PBEsol run on a single Ru adatom on monolayer 1T-PtS2 (remark: the same calculation in r2SCAN+rVV10 missed its lab check on barriers; the adatom is metastable, as it's lower once it enters or rearranges the surface; it may sink or react before it hops; assumes that the spin changes freely along the path; functionals disagree on its spin) finished: hopping barrier along the easiest diffusion direction = 0.794 eV
r2SCAN run on amorphous In-Ga-Zn-O (In:Ga:Zn = 4:2:3), Ga atom (bonded to 5 O; 3.76 Å from the defect) at an O vacancy holding one H (charge -1; as H on metal; the missing O was bonded to 2 In and 1 Ga; nearest metals In at 1.8 Å, In at 1.8 Å, Ga at 2.1 Å, In at 3.1 Å and Ga at 3.2 Å) (remark: not checked against measurements; a learned potential made the glass; it may ionize in a larger cell; metals trap two of the electrons, and in HSE06 such forms are almost never as stable as charge +1; without the cell's charged background, about 0.2 eV higher per unit of positive charge; with the core hole its sign may differ) finished: ΔE_B(Ga 1s, initial state) with respect to the pristine-film Ga average = -0.27 eV, initial-state contribution to the Ga 1s binding energy shift, referenced to the same atom with no defect present = -0.01 eV
r2SCAN ΔSCF on r2SCAN+rVV10 geometries run on H-terminated Si(100)-(2×1) (one H per dimer atom), Cl atom (bonded to Mo; Cl-Mo 2.27 Å) of intact adsorbed MoOCl4, 0.85 nm⁻² coverage (remark: its lab check passed, but had no case like this; partly dissociated, with a bond stretched by over 18%; at best metastable, as a reacted form is lower; a bond of the surface opens) finished: Cl 2p3/2 binding energy (referenced to the vacuum level of the adsorbate-free surface, calibrated to one measured line) = 203.04 eV
HSE06-D3(BJ)//r2SCAN+rVV10 run on H-saturated diamond(110), reaction H* + H* → H2(g) (recombinative desorption) at two bonded surface atoms (C-H and C-H), A = 1.07 nm² per surface cell (remark: r2SCAN+rVV10 missed its lab check on barriers; a spin crossing wasn't calculated; its electronic state is in doubt; the saddle may be that of another motion) finished: activation energy = 4.24 eV, activation energy of the reverse reaction starting from the adsorbed products = 0.65 eV
DD-PBE0 on r2SCAN geometries run on Ag atom dissolved interstitially in amorphous Si4O5N2, -1 charge state, Fermi level at the middle of the gap, averaged over supercells using the most stable site in each (remark: not checked against measurements; a learned potential made the glass) finished: solution energy (atomic Ag reference) = 0.21 eV
r2SCAN run on amorphous GaZnO_x (Ga/Zn = 5/1), Ga atom (bonded to 5 O; to 4 O without the defect; 3.77 Å from the defect) at an O vacancy (charge 0; the missing O was bonded to 2 Ga and 1 Zn; nearest metals Ga at 1.3 Å, Zn at 1.8 Å, Ga at 2.4 Å, Ga at 2.9 Å and Zn at 3.5 Å) (remark: not checked against measurements; a learned potential made the glass; with the core hole its sign may differ) finished: ΔE_B(Ga 1s, initial state) with respect to the pristine-film Ga average = 0.06 eV, initial-state contribution to the Ga 1s binding energy shift, referenced to the same atom with no defect present = 0.38 eV
r2SCAN-D4/SMD//B3LYP-D4 run on aqueous cleavage of the Sn-O bond of Sn(CH3)(OH)2-OSn(OH)2CH3 (a cluster model of a tin-oxo resist) by acetic acid, 3 additional explicit water molecules, 1 M etchant, pathway in which the metal first binds the incoming group (remark: this method missed its lab check; the vibrations don't confirm a saddle; includes the metal's uptake of water; the metal may hold too few waters; forms with a further bridge, which can be much lower, were left out) finished: Gibbs energy of activation for TS1 measured from the separated reactants (Sn-O formation and H transfer, 25 °C) = -19.2 kJ/mol
HSE06 run on indium monophosphide (InP), Be(In)–Se(P) complex, lowest-energy structure taken separately for each charge finished: ΔE_f (q = 0) at a hydrostatic volume change ΔV/V_0 = -1.5% = -118 meV, ΔE_f (q = 0) at a hydrostatic volume change ΔV/V_0 = +1.5% = 111 meV, strain-induced change in formation energy of the defect in charge state 0, most favourable orientation, (001) biaxial strain of -2% = -149 meV, strain-induced change in formation energy of the defect in charge state 0, most favourable orientation, (001) biaxial strain of +2% = 135 meV, change in defect formation energy at -1% strain under uniaxial stress along [110] for charge state 0, most favorable orientation = -41 meV, change in defect formation energy at +1% strain under uniaxial stress along [110] for charge state 0, most favorable orientation = 29 meV